Simulation summary

According to HSE06, a Sr–Si defect pair (Sr_Zr–Si_Zr) in monoclinic ZrO2 (charge -1, spin 1/2, about C1 symmetry, nucleus: Zr with 7 O at 2.07 to 2.28 Å, 2.17 Å from the atom with the most spin) (remark: this charge is never the stable one; the isotropic part is numerically unsure by about 3 MHz; the isotropic part lacks core polarization) has a smallest-magnitude principal value of the ⁹¹Zr hyperfine tensor of 3.82 MHz, a ⁹¹Zr principal hyperfine coupling constant of intermediate magnitude of 7.97 MHz and a largest-magnitude principal value of the ⁹¹Zr hyperfine tensor of 8.98 MHz.